{"compound": "ZnCr2O4 (zinc chromium oxide)", "space_group": "I4_1/amd, tetragonal", "system": "O_i[0], 28 atoms/cell", "method": "DFT-r2SCAN", "maximum atomic displacement in the host lattice [Å]": 0.683}
{"compound": "In3Al2As5 (indium aluminum arsenide)", "space_group": "Cm, monoclinic", "system": "Al_i[0], 30 atoms/cell", "method": "DFT-PBE", "maximum atomic displacement in the host lattice [Å]": 0.122}